When a C atom (in C3H9OSi; bonded to 3 H and Si; one of 2 alike) of the adsorbed product of the step O-H* + SiMe3(OMe) → O-SiMe2(OMe)* + CH4 on amorphous SiO2 with 4.1 OH groups/nm² (adsorbed at an areal density of 0.69/nm²) is calculated with HSE06 ΔSCF on r2SCAN+rVV10 geometries (remark: not checked against measurements; one small patch, and a learned potential made the glass; the surface is metastable, as it has a lower form; the product may have lower forms), the core-level C 1s binding-energy shift (relative to C bonded to 3 H and Si in gaseous SiMe3(OMe)) is 0.13 eV.